First-principles data

1. α-quartz SiO2 (space group P3221), P on the Si site next to interstitial O, charge +1, C1 symmetry, local vibrational mode: the highest of 2, shared by the defect's P and O, in a phonon gap: PBEsol at r²SCAN's lattice (remark: its lab check passed, but had no case like this) harmonic wavenumber ν̃ 988 cm-1
2. bare beta-Si3N4 (0001), band of the symmetric C-H stretch of CH3 bonded to C (3 modes per cell) at the reacting site after the step Hf(NEtMe)4 → Hf(NEtMe)3* + NEtMe*, 1.5 nm² supercell: rev-vdW-DF2 (remark: such values missed their lab check in r2SCAN+rVV10; the product may have lower forms) intensity-weighted harmonic frequency ΣI_iω_i/ΣI_i 2934 cm-1
3. bare ruthenium (0001) substrate, band of the umbrella of CH3 bonded to N (mixed with the antisymmetric deformation of CH3 bonded to N; 2 modes per cell) at the reacting site before the step NMe2* + H* → HNMe2 (earlier: HNMe2 dissociates at a bond to H), 1.0 nm² supercell: rev-vdW-DF2 (remark: such values missed their lab check in r2SCAN+rVV10) intensity-weighted harmonic frequency ΣI_iω_i/ΣI_i 1402 cm-1
4. Si(001)-(2×1):H surface (termination intact outside the sites involved), band of the antisymmetric B-Cl stretch of Cl bonded to B (one mode per cell) at the reacting site after the step BCl3(g) → BCl2* + Cl* (at the two atoms of one dimer (bare Si and bare Si)), 2.4 nm² supercell: r²SCAN+rVV10 (remark: the product may have lower forms) band position (harmonic approximation) 886 cm-1
5. monoclinic HfO2 (space group P21/c), Sn on the Hf site next to interstitial O, charge 0, at a 3-fold site of O, C1 symmetry, local vibrational mode: the only one, mainly a stretch of O-O: HSE06 at r²SCAN's lattice (remark: its lab check passed, but had no case like this) harmonic wavenumber ν̃ 994 cm-1
6. gaseous PFBr⁻, singlet, anion of: bromofluorophosphorus: ωB97X-D3(BJ) harm. freq. (mode 1/3, ascending) 195 cm-1, harm. freq. (mode 2/3, ascending) 351 cm-1, harm. freq. (mode 3/3, ascending) 690 cm-1
7. gaseous ZrBr3⁻, triplet, anion of: zirconium tribromide: ωB97X-D3(BJ) (remark: a ground state's spin is unsure) harm. freq. (mode 1/6, ascending) 10 cm-1, harm. freq. (mode 2/6, ascending) 46 cm-1, harm. freq. (mode 3/6, ascending) 49 cm-1, harm. freq. (mode 4/6, ascending) 184 cm-1, harm. freq. (mode 5/6, ascending) 228 cm-1, harm. freq. (mode 6/6, ascending) 269 cm-1
8. gaseous CClI, name: chloroiodomethylene: ωB97X-D3(BJ) harm. freq. (mode 1/3, ascending) 235 cm-1, harm. freq. (mode 2/3, ascending) 582 cm-1, harm. freq. (mode 3/3, ascending) 813 cm-1
9. 2H-MoS2 (space group P63/mmc), N on the S site next to a missing S atom, 2H polytype, at the measured lattice, charge +1, C3v symmetry, local vibrational mode: the 2nd highest of 2: HSE06 (remark: the structure may be metastable in r2SCAN; may lie within the host's longitudinal optical band) harmonic wavenumber ν̃ 491 cm-1
10. Ge(100)-(2×1):H,OH (one of each per dimer, OH at the same end of every dimer in a row), band of the Ge-O stretch of O bonded to Ge and Hf (mixed with the Hf-O stretch of O bonded to Ge and Hf; one mode per cell) at the reacting site after the step O-H* + HfCl4 → O-HfCl3* + HCl, 1.3 nm² supercell: PBEsol (remark: the product may have lower forms) band position (harmonic approximation) 448 cm-1
11. HfZrO4 (space group Pc), F on the O site next to H in an interstitial position, polar orthorhombic phase, Hf and Zr in alternate (001) planes, charge 0, at a 3-fold site of O, C1 symmetry, local vibrational mode: the 2nd highest of 3: RPBE at r²SCAN's lattice vibrational wavenumber in the harmonic approximation using a cell with 96 sites and a single k point 1198 cm-1
12. α-Al2O3(0001) (hydroxylated, bridging OH: 15.3 nm⁻²), band of the O-H stretch of weakly hydrogen-bonded OH bonded to two Al (mixed with the O-H stretch of hydrogen-bonded OH bonded to two Al; one mode per cell) at the reacting site after the step O-H* + MoF6 → O-MoF5* + HF, 1.4 nm² supercell: r²SCAN+rVV10 (remark: such values missed their lab check in r2SCAN+rVV10; the product may have lower forms) band position (harmonic approximation) 3796 cm-1, harmonic freq. (deuterated, H → D) 2763 cm-1
13. AlN, Ti on the Al site next to H in an interstitial position, charge 0, Cs symmetry, local vibrational mode: the highest of 3, mainly a stretch of Ti-H: HSE06 at r²SCAN's lattice harmonic wavenumber ν̃ 1838 cm-1
14. Si2N2O (space group Cmc21), H in an interstitial position, charge +1, C1 symmetry, local vibrational mode: the only one, mainly a stretch of N-H: r2SCAN harmonic wavenumber ν̃ 3256 cm-1, harmonic vibrational frequency of the deuterated defect (H → D) 2375 cm-1, harmonic wavenumber after ¹⁴N → ¹⁵N isotope substitution at an N site 1.04 Å from the defect H atom 3249 cm-1
15. rhombohedral LaAlO3 (space group R-3c), Mg on the Al site next to N on the O site, charge +3, C1 symmetry, local vibrational mode: the highest of 2 found about its light atoms, mainly a stretch of O-N: HSE06 at r²SCAN's lattice (remark: its lab check passed, but had no case like this; the defect has a further local mode, which wasn't calculated) harmonic wavenumber ν̃ 1204 cm-1
16. bare copper (111) substrate, band of the bend of NH bonded to C and two Cu (the highest in wavenumber of 4 such; one mode per cell) at the reacting site after the step aniline → NHPh* + H* (aniline dissociates at a bond to H), 0.9 nm² supercell: PBEsol (remark: such values missed their lab check in r2SCAN+rVV10; the product may have lower forms) band position (harmonic approximation) 1160 cm-1